Calculated properties

Compound, Space group, System, Theory, Remark, Result, experiment
V9Ti2Re, "Cmmm, no. 65", +1% equibiaxial strain in (010), PET-OMat-S (machine-learned potential), -, total energy per atom referenced to zero strain 1.152 meV/atom; ⟨σ∥⟩ (tension positive) 1.302 GPa, -
Pb3CdSn2Te6, "Amm2, no. 38", -, r²SCAN+SOC, doubtful: it includes the strain energy of another functional's geometry, enthalpy of formation -0.35 eV/atom, -
Pd2CuAl3, "P-3m1, no. 164", -, EAM (force field), without LO-TO splitting, highest Γ-point phonon frequency 255 1/cm, -
Ti2MnVPt4, Cmmm, -, PBEsol+SOC, doubtful, density of states within about 0.2 eV of the Fermi energy 0.997 states/eV per atom; largest on-site spin moment 3.318 Bohr magnetons; maximum absolute local orbital moment 0.029 Bohr magnetons, -
CdPb4Te5, I4/mmm, -, r2SCAN, -, enthalpy of formation -0.47 eV/atom, -
Ga2Al2As3Sb, "C2, no. 5", -2% equibiaxial strain in (001), PBEsol, -, total energy per atom referenced to zero strain 7.541 meV/atom; ⟨σ∥⟩ (tension positive) -2.543 GPa, -
Sc2InYN4, "R-3m, no. 166", -, PBEsol, -, bulk modulus 192 GPa, -
Sr2TeBr2, "R-3m, no. 166", +0.75% [0001] uniaxial strain, mBEEF, -, computed Eg 3.56 eV, -
Cs2SrHgCl6, Fm-3m, -, LDA, -, conduction-band effective mass 0.39 mₑ, -
Y2ZnIn, "P4/mmm, no. 123", "[001] axis strained by +2.4%, remaining dimensions unchanged", HISS, -, density of states within about 0.2 eV of the Fermi energy 0.518 states/eV per atom; Fermi velocity averaged over the Fermi surface 4.994 10⁵ m/s; total energy per atom referenced to zero strain 4.458 meV/atom; tension-positive uniaxial stress 2.270 GPa, -
SrRuPb2O6, "R-3, no. 148", -, PBEsol+DMFT, -, largest long-lived d-shell local moment in the paramagnetic state 1.330 Bohr magnetons; largest equal-time local magnetic moment of any d shell 2.071 Bohr magnetons, -
Hf2ZrVN4, "Pmmm, no. 47", -, LDA, -, computed Eg 0.00 eV, -
TiCu3, "Fm-3m, no. 225", -, HSE06, -, enthalpy of formation 0.01 eV/atom, -
LaCoSi2, "Cmcm, no. 63", -, PBEsol, -, enthalpy of formation -0.78 eV/atom, -
CaSnO3, R-3, -, r2SCAN, -, lowest q = 0 optical phonon frequency ν_opt (minus sign if imaginary) 157.7 1/cm, -
Ga2SeS, "P3m1, no. 156", -, HSE06+D3, -, a 3.676 Å; unit cell dimension c 16.14 Å; theoretical density 4.405 g/cc; mean nearest-neighbor separation 2.395 Å, -
Ba4AsP11, "P1, no. 1", -, PET-OMat-S (machine-learned potential), without LO-TO splitting, highest Γ-point phonon frequency 435 1/cm, -
Zr2VIn3, "R-3m, no. 166", -, r2SCAN, -, lowest q = 0 optical phonon frequency ν_opt (minus sign if imaginary) 38.10 1/cm, -
Ni2AuCd, "P4/mmm, no. 123", -, PBEsol+DMFT, -, largest long-lived d-shell local moment in the paramagnetic state 0.219 Bohr magnetons; largest equal-time local magnetic moment of any d shell 0.961 Bohr magnetons; quasiparticle mass enhancement 1.935, -
BaCaAu4Si4, "Cmmm, no. 65", -, r²SCAN+rVV10, doubtful: it includes the strain energy of another functional's geometry, enthalpy of formation -0.49 eV/atom, -
Hf2As2Se, "P-3m1, no. 164", -, r2SCAN, -, theoretical density 8.545 g/cc; mean nearest-neighbor separation 2.699 Å; a 4.225 Å; unit cell dimension c 7.363 Å; mean bond length between the As site and its 4 nearest neighbours 2.653 Å, -
Pd4CuGaP, P4/mmm, -, PBEsol, without LO-TO splitting, highest Γ-point phonon frequency 327 1/cm, -
InGa5Sb6, "P3m1, no. 156", -, PET-OMAD-S (machine-learned potential), -, lowest q = 0 optical phonon frequency ν_opt (minus sign if imaginary) 25.17 1/cm, -
Mg2Ga, "P6_3/mmc, no. 194", -, PBEsol+D3, -, density of states within about 0.2 eV of the Fermi energy 0.365 states/eV per atom, -
CsScS2, C2/c, -, PBEsol, -, volume per atom 34.7 Å3/atom, -
CdSe, "R3m, no. 160", -1% [1-100] uniaxial strain, HSE06, -, computed Eg 1.50 eV, unstrained CdSe (P63mc): band gap = 1.7 eV (bulk)
NaScS2, "R3m, no. 160", -, AM05, -, computed minimum direct energy gap 2.385 eV, -
SbRuO3, "R3c, no. 161", with the lattice vectors of SbCrO3, CHGNet 0.3.0 (machine-learned potential), -, highest Γ-point phonon frequency of the simulation cell 429.8 1/cm, -
In5P2AsBi2, "R3m, no. 160", with the lattice vectors of In5P2AsSb2, r2SCAN, -, lowest q = 0 optical phonon frequency ν_opt (minus sign if imaginary) 15.73 1/cm, -
GeSSe, "P2_1/m, no. 11", -, rVV10, without LO-TO splitting, highest Γ-point phonon frequency 317 1/cm, -
Sr4SbBiO, "I4mm, no. 107", -, r²SCAN+D3(BJ)-ATM, -, enthalpy of formation -1.80 eV/atom, -
Mg4Pt3AuGa2, "C2, no. 5", -, PET-OMat-S (machine-learned potential), -, enthalpy of formation -0.69 eV/atom, -